When yttrium monoaluminate [R-3] is calculated with LDA (remark: doubtful), the mean electron effective mass is 0.67 electron masses. When a 2D sheet of WMo2S4Se2 is calculated with HSE06, the ionization potential is 6.01 eV. We ran PBEsol on Sb_{S} in rocksalt lead sulphide (substitution level 1/16) (remark: doubtful: it includes the strain energy of another functional's geometry) and found that its substitution energy is 2.33 eV. When InGa2Al3P6 [Cm] is calculated with PBEsol, the hole mass (harmonic mean over directions) is 0.290 m_e.